Calculated properties

PBEsol+D3(BJ) gives monoclinic F [C2/m] (at 4.5 GPa) (remark: without LO-TO splitting) a highest zone-center phonon frequency of 925 cm⁻¹.